First-principles data

According to r2SCAN+rVV10, Y3Pt2 (space group R-3, no. 148) has an E_f of -1.11 eV per atom.
At the HSE level, K3V3O8 (space group P-3m1) shows a calculated energy gap of 2.74 eV.